compound, system, functional, remark, result
Al(111) (clean surface), "ordered monolayer of the alcohol C4H10O (R-OH → RO* + ½ H2, R = butyl), Γ = 4.15 molecules nm⁻², 2/cell", optB88-vdW on rev-vdW-DF2 geometries, not checked against measurements; a thicker slab binds a little more weakly, "per-molecule reaction energy ΔEr (from the uncoated surface and gaseous reactant, ΔEr < 0 favorable) -1.56 eV"
β-Si3N4(0001) with 6.0 NH2 and 6.0 NH per nm², "etch step (*N)2(*NH)Si(CH3) + H2O(g) → (*N)2(*NH)Si(OH) + CH4(g) (H2O replacing CH3), 1.50 nm² cell", r2SCAN+rVV10, not checked against measurements, E_ads of the reactant (negative if bound) -0.56 eV; ΔE (separated reactants → separated products) -1.60 eV; energy of reaction from infinitely separated reactants to surface-bound products prior to desorption -1.75 eV; E_des of the gaseous product 0.15 eV